First-principles data

At the HSE03 level, CaGe6Mg8Sr [I4/mmm] (remark: doubtful: it includes the strain energy of another functional's geometry) shows an enthalpy of mixing ΔH_mix from the P4/mmm end members SrMg4Ge3 and CaMg4Ge3 of 0.938 meV atom⁻¹.